DFT results

trigonal HfTiCl6 (space group P312, No. 149), at p = 3 GPa / LDA / V/N: 20.1 Å3/atom